Calculated properties

fluorinated monoclinic ZrO2(-111), with 18.0 F per nm², reaction Zr(hfac)* + F* + Hhfac(g) → Zr(hfac)2* + HF(g) at a top Zr atom (originally bonded to 6 F; already out on the surface, 6.4 Å from its lattice site), in a rebuilt form of the surface, 1.33 nm² cell / HSE06-D3(BJ)//r2SCAN+rVV10 (remark: not checked against measurements; crowded by its periodic images; the last uptake includes an O atom's return to its site; the surface has many rebuilt forms, and lower ones may exist; the surface is metastable, as it has a lower form) / energy change on ligand uptake: -0.83 eV